DFT results

- tetragonal Ta$_5$Ru (1 1 0) (space group P4/mmm), 11.3 Å thick film: HSEsol+SOC electron work function 4.80 eV
- orthorhombic Zr$_3$PtN (1 1 0) (space group Cmcm), 9.6 Å thick film: DFT-PBEsol electron work function 3.27 eV
- trigonal Ti$_6$NO$_2$ (11$\bar{2}$0) (space group P$\bar{3}$1m), 5.1 Å thick film: DFT-PBEsol electron work function 3.48 eV
- Ru$_2$Co$_2$NiSi$_{10}$, (110) slab, film thickness ~9 Å, plane indexed on the ordered lattice: HSE12 (remark: doubtful: this k-mesh is coarse for a metal) electron work function 5.00 eV